Task: estimate the N12 result for MnPt2Pd8 [C2/m] (no spin).
Answer: average DOS within approximately ±0.4 eV of the Fermi level 1.692 states/eV per atom

Q: What does GGA-PBEsol give for WCr2PtC [P4/mmm] (ε_biax = -0.5% in the (001) plane)?
A: The average DOS within approximately ±0.4 eV of the Fermi level is 0.923 states/eV per atom, the maximum site-projected spin moment is 0.594 μB, the energy difference ΔE with respect to the unstrained lattice is 1.167 meV per atom and the average in-plane normal stress (+ tensile, − compressive) is -3.240 GPa.

Q: What does r2SCAN+rVV10 give for La5Pb2O12 [C2/m]?
A: The average DOS within approximately ±0.4 eV of the Fermi level is 0.941 states/eV per atom.

Task: estimate the GGA-PBEsol result for Ti5Co6Ni [Immm] (under 1.5 GPa).
Answer: average DOS within approximately ±0.4 eV of the Fermi level 0.802 states/eV per atom

Task: estimate the r2SCAN-L result for Ti3VC2P2 [P-3m1] (+2.4% uniaxial strain along [0001]).
Answer: average DOS within approximately ±0.4 eV of the Fermi level 0.467 states/eV per atom

Q: What does WC give for MnRu4Ge3 [I4/mmm]?
A: The average DOS within approximately ±0.4 eV of the Fermi level is 0.470 states/eV per atom and the maximum site-projected spin moment is 2.987 μB.

Q: What does GGA-PBEsol give for TiCo2CuAlGa [Pmm2] (Pmm2 order with 0% unlike pairs)?
A: The average DOS within approximately ±0.4 eV of the Fermi level is 0.587 states/eV per atom and the total energy with respect to the Pmm2 configuration with 50% unlike-atom pairs is -2.177 meV per atom.

Task: estimate the GGA-PBEsol result for AlBNAs [P3m1].
Answer: average DOS within approximately ±0.4 eV of the Fermi level 0.139 states/eV per atom

Task: estimate the TPSS result for Sn3C4 [C2/m].
Answer: average DOS within approximately ±0.4 eV of the Fermi level 0.091 states/eV per atom

Q: What does v2-sregTM give for Ge3Bi2Te6 [R3m] (under 0.5 GPa) (remark: doubtful: the average over energy may be far from the value at the Fermi level itself, and can even change the other way)?
A: The average DOS within approximately ±0.4 eV of the Fermi level is 0.253 states/eV per atom.

Task: estimate the revTPSS result for W3PtS6Se2 [P3m1].
Answer: average DOS within approximately ±0.4 eV of the Fermi level 0.361 states/eV per atom

Task: estimate the r2SCAN+rVV10 result for Ag9Zn2 [C2/m].
Answer: average DOS within approximately ±0.4 eV of the Fermi level 0.260 states/eV per atom

Task: estimate the TM result for In2SnGeTe4 [P1].
Answer: average DOS within approximately ±0.4 eV of the Fermi level 0.394 states/eV per atom

Q: What does GGA-PBEsol give for LaCu3O4 [Pm-3n] (under 8 GPa)?
A: The average DOS within approximately ±0.4 eV of the Fermi level is 0.388 states/eV per atom.

Q: What does HSE give for NpNi2Ge2 [P4/mmm] (+1.5% [001] uniaxial strain, lateral dimensions fixed) (remark: doubtful: the result may owe much to the strain of another method's geometry)?
A: The average DOS within approximately ±0.4 eV of the Fermi level is 0.660 states/eV per atom.

Task: estimate the LDA result for InSb [Cmcm] ((100) biaxial strain, ε∥ = +2%, ε⊥ = 0).
Answer: average DOS within approximately ±0.4 eV of the Fermi level 0.408 states/eV per atom, energy difference ΔE with respect to the unstrained lattice 7.931 meV per atom and average in-plane normal stress (+ tensile, − compressive) 2.142 GPa

Task: estimate the GGA-PBEsol result for HfTi3N2 [Imma] (with the lattice vectors of Ti3VN2).
Answer: average DOS within approximately ±0.4 eV of the Fermi level 0.462 states/eV per atom

Q: What does GGA-PBEsol give for Ba2Ir3Pt [R-3m]?
A: The average DOS within approximately ±0.4 eV of the Fermi level is 0.838 states/eV per atom.

Q: What does optB88-vdW give for HfTa2AlC4 [P-1]?
A: The average DOS within approximately ±0.4 eV of the Fermi level is 0.194 states/eV per atom.

Q: What does HSE give for Ta2Ir5RuGe4 [I4/mmm]?
A: The average DOS within approximately ±0.4 eV of the Fermi level is 0.282 states/eV per atom.

Q: What does r²SCAN give for Zr2TiV6Mn3 [Immm] (uniaxial [001] strain of +1%)?
A: The average DOS within approximately ±0.4 eV of the Fermi level is 1.008 states/eV per atom, the energy difference ΔE with respect to the unstrained lattice is 0.984 meV per atom and the uniaxial stress (tension positive) is 2.101 GPa.

Task: estimate the r2SCAN+rVV10 result for MoPt3Te8 [C2/m] (remark: doubtful: the average over energy may be far from the value at the Fermi level itself, and can even change the other way).
Answer: average DOS within approximately ±0.4 eV of the Fermi level 0.424 states/eV per atom

Q: What does LDA give for NbB2F8 [C2/m] (with the lattice vectors of VB2F8)?
A: The average DOS within approximately ±0.4 eV of the Fermi level is 0.738 states/eV per atom.

Task: estimate the SCAN+rVV10 result for WPtGe [Pnma] (with the lattice vectors of TiPtGe).
Answer: average DOS within approximately ±0.4 eV of the Fermi level 0.479 states/eV per atom